At the DFT-PBEsol level, the band of the O-H stretch of weakly hydrogen-bonded OH bonded to Si (the lower in wavenumber of 2 such; 2 modes per cell) at the reacting site before the step O-H* + HfBr4 → O-HfBr3* + HBr on hydroxylated (101) face of α-cristobalite SiO2 with 4.9 OH nm⁻² present as single silanols (lateral cell size 1.6 nm²) (remark: not checked against measurements; rough, from few k-points) shows an infrared intensity (per cell, summed over both in-plane directions) of 1100 km/mol.